Computed values

Compound; Space group; System; Theory; Remark; Result
Ru3V3Nb2; Cmmm; -; DFT-PBEsol; -; heat of formation -0.2 eV/atom
Sn2Ni2ScLa; C2/m; neutral interstitial C atom, 24 atoms per supercell, pure elements as reference; r2SCAN+rVV10; -; energy of formation 1.6 eV
Fe2LaPN; Cmcm; -; DFT (r2SCAN); -; θD from the mean sound velocity 503.0 K
KClF6; R-3; -; TASK; doubtful; CBM effective mass 4.29 m_e
Sn2FeLiO6; R3; -; DFT-PBEsol; -; "hole conductivity effective mass (directional harmonic mean) 1.893 m_e; highest spin moment of any atom 3.951 Bohr magnetons"
Sb2S3; P21/m; sheet, 2 layers; r2SCAN+D3(BJ); -; cleaving energy 0.4 J m-2
calcium metaniobate (CaNb2O6); C2/m; (010) facet, 7.6 Å thick film; SG4; doubtful: it includes the strain energy of another functional's geometry; surface energy per unit area 0.8 J m-2
ZnMg2O3; P4/mmm; Bi-for-Zn substitution, 1/8 substitution; DFT (LDA); doubtful: it includes the strain energy of another functional's geometry; ΔE_sub 5.8 eV